crystal	symmetry	case	functional	IP [eV]
trigonal MgCd2SeTe2	P3m1, trigonal	(11-20) face, 6.7 Å thick film	DFT-PBEsol	5.5